DFT results

With r2SCAN + a Boltzmann size-effect model, we obtain for fluorite-type PtGa2 (Fm-3m) ((111) top surface, current in that plane and perpendicular to [10-1], single crystal with fully diffuse surfaces) (remark: not checked against measurements; its bulk resistivity comes from a calculation that missed its lab check) a square-wire resistivity at 295 K (5 nm wide) of 25.8 μΩ cm, a square-wire resistivity at 295 K (10 nm wide) of 18.0 μΩ cm and a square-wire resistivity at 295 K (20 nm wide) of 14.2 μΩ cm. Calculations on CsCl-type OsSi ((001) top surface, current in that plane and perpendicular to [100], single crystal with fully diffuse surfaces) with r2SCAN + a Boltzmann size-effect model (remark: not checked against measurements; its bulk resistivity comes from a calculation that missed its lab check) yield a square-wire resistivity at 295 K (5 nm wide) of 24.4 μΩ cm, a square-wire resistivity at 295 K (10 nm wide) of 14.6 μΩ cm and a square-wire resistivity at 295 K (20 nm wide) of 9.55 μΩ cm. Calculations on antifluorite Rh2P ((001) top surface, current in that plane and perpendicular to [110], single crystal with fully diffuse surfaces) with r2SCAN + a Boltzmann size-effect model (remark: not checked against measurements; its bulk resistivity comes from a calculation that missed its lab check) yield a square-wire resistivity at 295 K (5 nm wide) of 23.9 μΩ cm, a square-wire resistivity at 295 K (10 nm wide) of 13.8 μΩ cm and a square-wire resistivity at 295 K (20 nm wide) of 8.67 μΩ cm. With r2SCAN + a Boltzmann size-effect model, we obtain for LiRhAl2 (Fm-3m) ((001) top surface, current along [110], single crystal with fully diffuse surfaces) (remark: not checked against measurements; its bulk resistivity comes from a calculation that missed its lab check) a square-wire resistivity at 295 K (5 nm wide) of 25.2 μΩ cm, a square-wire resistivity at 295 K (10 nm wide) of 16.7 μΩ cm and a square-wire resistivity at 295 K (20 nm wide) of 12.4 μΩ cm. With r2SCAN + a Boltzmann size-effect model, we obtain for VIr3 (Pm-3m) ((110) top surface, current in that plane and perpendicular to [001], single crystal with fully diffuse surfaces) (remark: not checked against measurements; its bulk resistivity comes from a calculation that missed its lab check) a square-wire resistivity at 295 K (5 nm wide) of 33.4 μΩ cm, a square-wire resistivity at 295 K (10 nm wide) of 21.9 μΩ cm and a square-wire resistivity at 295 K (20 nm wide) of 16.1 μΩ cm. Calculations on B2 AuZn ((111) top surface, current along [10-1], single crystal with fully diffuse surfaces) with r2SCAN + a Boltzmann size-effect model (remark: not checked against measurements; its bulk resistivity comes from a calculation that missed its lab check; the phonons aren't converged; the lattice has imaginary phonons at 295 K in one or more functionals) yield a square-wire resistivity at 295 K (5 nm wide) of 28.9 μΩ cm, a square-wire resistivity at 295 K (10 nm wide) of 19.4 μΩ cm and a square-wire resistivity at 295 K (20 nm wide) of 14.7 μΩ cm. With r2SCAN + a Boltzmann size-effect model, we obtain for ScNi2In (Fm-3m) ((001) top surface, current in that plane and perpendicular to [110], single crystal with fully diffuse surfaces) (remark: not checked against measurements; its bulk resistivity comes from a calculation that missed its lab check) a square-wire resistivity at 295 K (5 nm wide) of 35.7 μΩ cm, a square-wire resistivity at 295 K (10 nm wide) of 24.6 μΩ cm and a square-wire resistivity at 295 K (20 nm wide) of 19.3 μΩ cm. Calculations on CsCl-type RuGa ((110) top surface, current in that plane and perpendicular to [001], single crystal with fully diffuse surfaces) with r2SCAN + a Boltzmann size-effect model (remark: not checked against measurements; its bulk resistivity comes from a calculation that missed its lab check) yield a square-wire resistivity at 295 K (5 nm wide) of 22.1 μΩ cm, a square-wire resistivity at 295 K (10 nm wide) of 16.0 μΩ cm and a square-wire resistivity at 295 K (20 nm wide) of 13.0 μΩ cm. With r2SCAN + a Boltzmann size-effect model, we obtain for YIr2Si2 (I4/mmm) ((110) top surface, current in that plane and perpendicular to [1-11], single crystal with fully diffuse surfaces) (remark: not checked against measurements; its bulk resistivity comes from a calculation that missed its lab check) a square-wire resistivity at 295 K (5 nm wide) of 59.3 μΩ cm, a square-wire resistivity at 295 K (10 nm wide) of 40.6 μΩ cm and a square-wire resistivity at 295 K (20 nm wide) of 30.8 μΩ cm. Calculations on L21 Cu2ScAl ((111) top surface, current in that plane and perpendicular to [10-1], single crystal with fully diffuse surfaces) with r2SCAN + a Boltzmann size-effect model (remark: not checked against measurements; its bulk resistivity comes from a calculation that missed its lab check) yield a square-wire resistivity at 295 K (5 nm wide) of 39.4 μΩ cm, a square-wire resistivity at 295 K (10 nm wide) of 26.3 μΩ cm and a square-wire resistivity at 295 K (20 nm wide) of 19.5 μΩ cm. Calculations on YRh2Si2 (I4/mmm) ((001) top surface, current along [100], single crystal with fully diffuse surfaces) with r2SCAN + a Boltzmann size-effect model (remark: not checked against measurements; its bulk resistivity comes from a calculation that missed its lab check) yield a square-wire resistivity at 295 K (5 nm wide) of 70.5 μΩ cm, a square-wire resistivity at 295 K (10 nm wide) of 48.4 μΩ cm and a square-wire resistivity at 295 K (20 nm wide) of 36.7 μΩ cm. With r2SCAN + a Boltzmann size-effect model, we obtain for D019 MoRh3 (P6_3/mmc) ((10-11) top surface, current in that plane and perpendicular to [-12-10], single crystal with fully diffuse surfaces) (remark: not checked against measurements; its bulk resistivity comes from a calculation that missed its lab check) a square-wire resistivity at 295 K (5 nm wide) of 41.2 μΩ cm, a square-wire resistivity at 295 K (10 nm wide) of 30.3 μΩ cm and a square-wire resistivity at 295 K (20 nm wide) of 24.8 μΩ cm. With r2SCAN + a Boltzmann size-effect model, we obtain for Ti5Si3 (P63/mcm) ((10-11) top surface, current along [-12-10], single crystal with fully diffuse surfaces) (remark: not checked against measurements; its bulk resistivity comes from a calculation that missed its lab check) a square-wire resistivity at 295 K (5 nm wide) of 111 μΩ cm, a square-wire resistivity at 295 K (10 nm wide) of 84.8 μΩ cm and a square-wire resistivity at 295 K (20 nm wide) of 72.0 μΩ cm. With r2SCAN + a Boltzmann size-effect model, we obtain for C49 HfSi2 (Cmcm) (averaged over orientations, single crystal with fully diffuse surfaces) (remark: not checked against measurements; its bulk resistivity comes from a calculation that missed its lab check) a square-wire resistivity at 295 K (5 nm wide) of 74.7 μΩ cm, a square-wire resistivity at 295 K (10 nm wide) of 47.6 μΩ cm, a square-wire resistivity at 295 K (20 nm wide) of 33.8 μΩ cm and a square-wire resistivity at 295 K (50 nm wide) of 25.5 μΩ cm. With RPBE + a Boltzmann size-effect model, we obtain for YNi4Si (Cmmm) (averaged over orientations, single crystal with fully diffuse surfaces, with the a axis shorter than b) (remark: not checked against measurements; its bulk resistivity comes from a calculation that missed its lab check) a square-wire resistivity at 295 K (5 nm wide) of 41.1 μΩ cm, a square-wire resistivity at 295 K (10 nm wide) of 28.8 μΩ cm, a square-wire resistivity at 295 K (20 nm wide) of 22.6 μΩ cm and a square-wire resistivity at 295 K (50 nm wide) of 19.1 μΩ cm. Calculations on Ta2Be (I4/mcm) ((101) top surface, current in that plane and perpendicular to [11-1], single crystal with fully diffuse surfaces) with r2SCAN + a Boltzmann size-effect model (remark: not checked against measurements; its bulk resistivity comes from a calculation that missed its lab check) yield a square-wire resistivity at 295 K (5 nm wide) of 62.2 μΩ cm, a square-wire resistivity at 295 K (10 nm wide) of 47.5 μΩ cm and a square-wire resistivity at 295 K (20 nm wide) of 40.5 μΩ cm. With r2SCAN + a Boltzmann size-effect model, we obtain for 211 MAX phase Ta2AlC (averaged over orientations, single crystal with fully diffuse surfaces) (remark: not checked against measurements; its bulk resistivity comes from a calculation that missed its lab check) a square-wire resistivity at 295 K (5 nm wide) of 74.0 μΩ cm, a square-wire resistivity at 295 K (10 nm wide) of 48.4 μΩ cm, a square-wire resistivity at 295 K (20 nm wide) of 35.5 μΩ cm and a square-wire resistivity at 295 K (50 nm wide) of 28.1 μΩ cm. With r2SCAN + a Boltzmann size-effect model, we obtain for Zr2Al (I4/mcm) ((100) top surface, current in that plane and perpendicular to [001], single crystal with fully diffuse surfaces) (remark: not checked against measurements; its bulk resistivity comes from a calculation that missed its lab check) a square-wire resistivity at 295 K (5 nm wide) of 78.7 μΩ cm, a square-wire resistivity at 295 K (10 nm wide) of 64.8 μΩ cm and a square-wire resistivity at 295 K (20 nm wide) of 58.2 μΩ cm. With r2SCAN + a Boltzmann size-effect model, we obtain for C15 Al2Ca (Fd-3m) ((001) top surface, current in that plane and perpendicular to [110], single crystal with fully diffuse surfaces) (remark: not checked against measurements; its bulk resistivity comes from a calculation that missed its lab check) a square-wire resistivity at 295 K (5 nm wide) of 25.6 μΩ cm, a square-wire resistivity at 295 K (10 nm wide) of 18.5 μΩ cm and a square-wire resistivity at 295 K (20 nm wide) of 14.4 μΩ cm. Calculations on LiPt7 (Fm-3m) ((001) top surface, current along [110], single crystal with fully diffuse surfaces) with r2SCAN + a Boltzmann size-effect model (remark: not checked against measurements; its bulk resistivity comes from a calculation that missed its lab check) yield a square-wire resistivity at 295 K (5 nm wide) of 19.4 μΩ cm, a square-wire resistivity at 295 K (10 nm wide) of 15.6 μΩ cm and a square-wire resistivity at 295 K (20 nm wide) of 13.4 μΩ cm. Calculations on cuprostibite (Cu2Sb) ((110) top surface, current in that plane and perpendicular to [1-10], single crystal with fully diffuse surfaces) with r2SCAN + a Boltzmann size-effect model (remark: not checked against measurements; its bulk resistivity comes from a calculation that missed its lab check) yield a square-wire resistivity at 295 K (5 nm wide) of 46.8 μΩ cm, a square-wire resistivity at 295 K (10 nm wide) of 28.4 μΩ cm and a square-wire resistivity at 295 K (20 nm wide) of 19.3 μΩ cm. Calculations on L11 PtCu (R-3m) ((10-10) top surface, current along [-12-10], single crystal with fully diffuse surfaces) with r2SCAN + a Boltzmann size-effect model (remark: not checked against measurements; its bulk resistivity comes from a calculation that missed its lab check) yield a square-wire resistivity at 295 K (5 nm wide) of 9.91 μΩ cm, a square-wire resistivity at 295 K (10 nm wide) of 6.84 μΩ cm and a square-wire resistivity at 295 K (20 nm wide) of 5.09 μΩ cm. Calculations on LaPt (Cmcm) ((010) top surface, current in that plane and perpendicular to [100], single crystal with fully diffuse surfaces) with r2SCAN + a Boltzmann size-effect model (remark: not checked against measurements; its bulk resistivity comes from a calculation that missed its lab check) yield a square-wire resistivity at 295 K (5 nm wide) of 28.4 μΩ cm, a square-wire resistivity at 295 K (10 nm wide) of 21.0 μΩ cm and a square-wire resistivity at 295 K (20 nm wide) of 17.4 μΩ cm. With r2SCAN + a Boltzmann size-effect model, we obtain for NiSi (Pmmn) ((001) top surface, current in that plane and perpendicular to [100], single crystal with fully diffuse surfaces, with the a axis shorter than b) (remark: not checked against measurements; its bulk resistivity comes from a calculation that missed its lab check) a square-wire resistivity at 295 K (5 nm wide) of 41.5 μΩ cm, a square-wire resistivity at 295 K (10 nm wide) of 25.9 μΩ cm and a square-wire resistivity at 295 K (20 nm wide) of 17.9 μΩ cm. With r2SCAN + a Boltzmann size-effect model, we obtain for MgNiGe (Pnma) ((110) top surface, current in that plane and perpendicular to [001], single crystal with fully diffuse surfaces) (remark: not checked against measurements; its bulk resistivity comes from a calculation that missed its lab check) a square-wire resistivity at 295 K (5 nm wide) of 60.9 μΩ cm, a square-wire resistivity at 295 K (10 nm wide) of 44.2 μΩ cm and a square-wire resistivity at 295 K (20 nm wide) of 35.1 μΩ cm. Calculations on RhSi (Pnma) ((010) top surface, current in that plane and perpendicular to [100], single crystal with fully diffuse surfaces) with r2SCAN + a Boltzmann size-effect model (remark: not checked against measurements; its bulk resistivity comes from a calculation that missed its lab check) yield a square-wire resistivity at 295 K (5 nm wide) of 119 μΩ cm, a square-wire resistivity at 295 K (10 nm wide) of 93.2 μΩ cm and a square-wire resistivity at 295 K (20 nm wide) of 80.4 μΩ cm. Calculations on beta-MoB (Cmcm) ((001) top surface, current in that plane and perpendicular to [100], single crystal with fully diffuse surfaces) with r2SCAN + a Boltzmann size-effect model (remark: not checked against measurements; its bulk resistivity comes from a calculation that missed its lab check) yield a square-wire resistivity at 295 K (5 nm wide) of 29.3 μΩ cm, a square-wire resistivity at 295 K (10 nm wide) of 20.5 μΩ cm and a square-wire resistivity at 295 K (20 nm wide) of 16.2 μΩ cm. Calculations on rock-salt NbC (Fm-3m) (averaged over orientations, single crystal with fully diffuse surfaces) with r2SCAN with spin–orbit coupling + a Boltzmann size-effect model (remark: not checked against measurements; its bulk resistivity comes from a calculation that missed its lab check) yield a square-wire resistivity at 295 K (5 nm wide) of 38.4 μΩ cm, a square-wire resistivity at 295 K (10 nm wide) of 31.1 μΩ cm, a square-wire resistivity at 295 K (20 nm wide) of 27.7 μΩ cm and a square-wire resistivity at 295 K (50 nm wide) of 25.8 μΩ cm. Calculations on YPd (Cmcm) (averaged over orientations, single crystal with fully diffuse surfaces) with r2SCAN with spin–orbit coupling + a Boltzmann size-effect model (remark: not checked against measurements; its bulk resistivity comes from a calculation that missed its lab check) yield a square-wire resistivity at 295 K (5 nm wide) of 49.2 μΩ cm, a square-wire resistivity at 295 K (10 nm wide) of 33.1 μΩ cm, a square-wire resistivity at 295 K (20 nm wide) of 25.1 μΩ cm and a square-wire resistivity at 295 K (50 nm wide) of 20.6 μΩ cm. With r2SCAN + a Boltzmann size-effect model, we obtain for WAlB MAB phase ((110) top surface, current in that plane and perpendicular to [001], single crystal with fully diffuse surfaces) (remark: not checked against measurements; its bulk resistivity comes from a calculation that missed its lab check) a square-wire resistivity at 295 K (5 nm wide) of 189 μΩ cm, a square-wire resistivity at 295 K (10 nm wide) of 121 μΩ cm and a square-wire resistivity at 295 K (20 nm wide) of 86.8 μΩ cm. Calculations on LiPtGa2 (Fm-3m) ((111) top surface, current in that plane and perpendicular to [10-1], single crystal with fully diffuse surfaces) with r2SCAN + a Boltzmann size-effect model (remark: not checked against measurements; its bulk resistivity comes from a calculation that missed its lab check) yield a square-wire resistivity at 295 K (5 nm wide) of 31.9 μΩ cm, a square-wire resistivity at 295 K (10 nm wide) of 21.0 μΩ cm and a square-wire resistivity at 295 K (20 nm wide) of 15.6 μΩ cm. With r2SCAN + a Boltzmann size-effect model, we obtain for hexagonal TaB2 ((0001) top surface, current along [11-20], single crystal with fully diffuse surfaces) (remark: not checked against measurements; its bulk resistivity comes from a calculation that missed its lab check) a square-wire resistivity at 295 K (5 nm wide) of 22.9 μΩ cm, a square-wire resistivity at 295 K (10 nm wide) of 17.2 μΩ cm and a square-wire resistivity at 295 K (20 nm wide) of 14.4 μΩ cm.